crystal & method & result \\
\hline
palladium deposited on the (100) surface of rhodium at 450 K and 0.125 monolayers per second & GGA-PBE & terrace diffusion barrier 0.725 eV \\
Pd epilayer grown at 0.2 monolayers/s on a (100)-oriented Pd substrate at 400 K & VASP (PBE) & terrace diffusion barrier 0.737 eV; E_a for step descent 0.901 eV; log₁₀ of the nucleation density in islands/cm² 12.82; exposed seed fraction at a nominal coverage of 1 ML 30.4 %; atoms exchanged into the seed 0.0 % \\
Au on Pd(100) at +2% strain, at 350 K and 0.2 ML/s & VASP (PBE) & terrace diffusion barrier 0.644 eV; E_a for step descent 0.518 eV; log₁₀ of the nucleation density in islands/cm² 12.81; exposed seed fraction at a nominal coverage of 1 ML 4.11 %; atoms exchanged into the seed 0.3 % \\